Calculated properties

Q: What does DFT-HSE06 give for the Ga_As–Si_As pair in GaAs (global-minimum configuration found for each charge state) (remark: the spin is unsure)?
A: The Ω_rel for q = +1 with EF at the valence-band maximum is 9.6 Å^3, the V_rel (q = +1, EF = CBM) is 28.4 Å^3, the lowest (most negative or least positive) strain derivative of the formation energy among defect orientations, (001) biaxial tension, charge state +1, Fermi level at the valence band maximum is -63 meV/%, the upper bound over defect orientations of the formation energy change per unit tensile biaxial strain in the (001) plane, charge +1, Fermi level at VBM is -24 meV/%, the lowest slope of formation energy vs. tensile strain among defect orientations, uniaxial stress along [110], charge +1, Fermi level at the valence band maximum is -40 meV/% and the maximum strain derivative of the defect formation energy over orientations, uniaxial tension along [110], charge state +1, Fermi level at the VBM is 14 meV/%.

Task: estimate the DFT-r2SCAN result for the Se_Si–Se_Si pair in Si (global-minimum configuration found for each charge state).
Answer: Ω_rel for q = +2 with EF at the valence-band maximum 12.2 Å^3, V_rel (q = +2, EF = CBM) 6.5 Å^3, biaxial strain coefficient of the formation energy ((001) plane, tensile strain positive) in charge state +2, Fermi energy at the valence-band maximum -93 meV/%, lowest slope of formation energy vs. tensile strain among defect orientations, uniaxial stress along [110], charge +2, Fermi level at the valence band maximum -103 meV/% and maximum strain derivative of the defect formation energy over orientations, uniaxial tension along [110], charge state +2, Fermi level at the VBM 15 meV/%

Q: What does DFT-r2SCAN give for S on O's site next to Si on Hf's site in monoclinic HfO2 (P21/c) (in its lowest form at each charge) (remark: not checked against measurements)?
A: The defect relaxation volume for q = 0 is 9.7 Å^3, the dE_f/dε for biaxial strain in the (001) plane, tension positive, q = 0 is 14 meV/% and the strain coefficient of the formation energy for uniaxial stress along [100], tension positive, charge state q = 0 is -41 meV/%.

Q: What does DFT-HSE06 give for As on Si's site next to interstitial N in 4H-SiC (P63mc) (in its lowest form at each charge) (remark: the pair may not be bound; not checked against measurements)?
A: The Ω_rel for q = +2 with EF at the valence-band maximum is 12.7 Å^3, the V_rel (q = +2, EF = CBM) is 13.4 Å^3, the biaxial strain coefficient of the formation energy ((001) plane, tensile strain positive) in charge state +2, Fermi energy at the valence-band maximum is -414 meV/%, the lowest slope of formation energy vs. tensile strain among defect orientations, uniaxial stress along [100], charge +2, Fermi level at the valence band maximum is -212 meV/% and the maximum strain derivative of the defect formation energy over orientations, uniaxial tension along [100], charge state +2, Fermi level at the VBM is -70 meV/%.

Q: What does DFT-PBEsol give for the F_O–V_O pair in zircon-type ZrSiO4 (lowest-energy structure on the migration pathway) (remark: a rival form or path lies close; not checked against measurements)?
A: The Ω_rel for q = +1 with EF at the valence-band maximum is -3.0 Å^3 and the V_rel (q = +1, EF = CBM) is 1.2 Å^3.

Q: What does DD-r2SCAN give for the Mg_Al–Zn_Al pair in α-Al2O3 (global-minimum configuration found for each charge state) (remark: not checked against measurements)?
A: The defect relaxation volume for q = 0 is 10.4 Å^3.

Q: What does DD-r2SCAN give for Re on Mg's site in MgO (Fm-3m) (in its lowest form at each charge) (remark: not checked against measurements)?
A: The Ω_rel for q = +1 with EF at the valence-band maximum is 3.8 Å^3 and the V_rel (q = +1, EF = CBM) is 14.2 Å^3.

Q: What does DFT-r2SCAN give for C_i in RuO2 (P42/mnm) (lowest-energy site, C coordinated by 4 O) (remark: run without spin, though r2SCAN would give the crystal moments; rough, from a coarse k-mesh)?
A: The relaxation volume is 10.3 Å^3.